First-principles data

Within TASK, an O vacancy with 2 N in place of 2 O beside it near the interface of amorphous Al2O3 on amorphous InGaZnO4 (2.0 Å into the amorphous Al2O3 from interface 1) (remark: one site in one model; the glass itself may hold the carrier; includes a wider rearrangement of the stack; the same calculation in HSE06 missed its lab check) is found to have an E(+3/+1) − EV, with EV of amorphous InGaZnO4 of 0.63 eV and an E(+1/0) − EV, with EV of amorphous InGaZnO4 of 2.17 eV.

oxygen-vacancy–hydrogen complex near the amorphous SiO2/amorphous InGaZnO4 interface (model no. 2) (at a depth of 1.2 Å in amorphous InGaZnO4 from interface 1) was studied in DFT-HSE06 (remark: one site in one model; one charge is only metastable; the glass itself may hold the carrier; the passivant doesn't stay bonded at the defect; the defect moves or rebonds away from this site; an unsure charge correction; its depth differs with its charge; this method missed its lab check), where its E(+3/+1) − EV, with EV of amorphous InGaZnO4 equals 3.19 eV.

Within HISS, an O vacancy near the interface of amorphous HfO2 on amorphous InGaZnO4 (0.1 Å into the amorphous InGaZnO4 from interface 2, at a site bonded to 2 Hf + 1 In + 1 Zn) (remark: one site in one model; one charge is only metastable; the glass itself may hold the carrier; a nearby site is lower; a lower state of another sort isn't counted; a lower structure may be missing; the same calculation in HSE06 missed its lab check) is found to have an E(+2/0) − EV, with EV of amorphous InGaZnO4 of 4.46 eV.